Computed values

HF adsorbed on α-cristobalite SiO2(101) with 4.9 OCH3 per nm², coverage 0.61 per nm², intact by ωB97M-V//r2SCAN+rVV10 (remark: not checked against measurements) → adsorption energy (negative if bound) -0.50 eV